Pt8Be (I4/mmm)
functional: DFT (r2SCAN)
cell volume per atom: 14.7 Å^3/atom

Mn35Sb2O40 (P-1)
functional: r2SCAN+U
crystallographic density Dx: 5.31 g/cm³
decomposition energy (negative if stable): 51 meV per atom

(11-1) NaTcO3 surface (P21/m)
functional: DFT (r2SCAN)
WF: 4.72 eV

CuAlTe2 (copper aluminum ditelluride) (Pna21)
functional: DFT (r2SCAN)
crystallographic density Dx: 5.24 g/cm³
decomposition energy (negative if stable): 8 meV per atom
cohesive energy of the solid: 3.42 eV per atom
lab value: CuAlTe2 (chalcopyrite, I-42d): density = 5.5 g/cm³

(001) Mo12C surface (P4/nmm)
functional: DFT (r2SCAN)
specific surface energy: 1.94 J/m^2

sillenite Bi12ZnO20
functional: DFT (r2SCAN)
crystallographic density Dx: 9.35 g/cm³
decomposition energy (negative if stable): 58 meV per atom
cohesive energy of the solid: 3.81 eV per atom
density of states at the Fermi level: 0.52 per eV per atom

BaThAs2 (R-3m)
functional: hybrid DFT (HSE06)
cell volume per atom: 31.7 Å^3/atom

(103) Sc13Ru7IrPt6Si surface (P1)
functional: DFT (r2SCAN)
specific surface energy: 1.91 J/m^2

hexagonal magnesium boron nitride
functional: hybrid DFT (HSE06)
calculated electronic band gap: 2.53 eV

Rb3Na(TeO3)2 (P-3)
functional: r2SCAN+rVV10
net magnetic moment μ: 0.00 μB per atom

InGaS2 (R3m)
functional: hybrid DFT (HSE06)
calculated smallest direct band-gap energy Eg,dir: 1.94 eV
calculated band gap with SOC: 1.94 eV

LaRu2Si2 (I4/mmm)
functional: r2SCAN+rVV10
net magnetic moment μ: 0.00 μB per atom

NaCu5S3 (P6322)
functional: r2SCAN+rVV10
net magnetic moment μ: 0.00 μB per atom

B2 HfCo (Pm-3m)
functional: r2SCAN, from the Fermi surface
⟨ωp⟩: 4.70 eV

Ba2PdGaSiP (Pmm2)
functional: r2SCAN+rVV10
E_f: -0.86 eV per atom

Li7AlNb2O10 (P-1)
functional: DFT (r2SCAN)
crystallographic density Dx: 3.95 g/cm³
decomposition energy (negative if stable): 19 meV per atom
cohesive energy of the solid: 5.47 eV per atom